DFT results

V3Pd2Pt3 (Immm) was studied in r2SCAN, where its DOS at E_F equals 0.90 per eV per atom.
Mg6Ag2In (Immm) was studied in r2SCAN, where its DOS at E_F equals 0.31 per eV per atom.
GdN (Fm-3m) was studied in r2SCAN, where its DOS at E_F equals 0.029 per eV per atom.
Within r2SCAN, ScNi5Sb (P4/mmm) is found to have a DOS at E_F of 0.18 per eV per atom.
Sr4Rh3O10 (I4/mmm) was studied in r2SCAN, where its DOS at E_F equals 0.56 per eV per atom.
Within r2SCAN, La2AuSn3 (Fmmm) is found to have a DOS at E_F of 0.39 per eV per atom.
NiRhPdSn (I-4m2) was studied in r2SCAN, where its DOS at E_F equals 0.65 per eV per atom.
SrPF (Cmcm) was studied in r2SCAN, where its DOS at E_F equals 0.14 per eV per atom.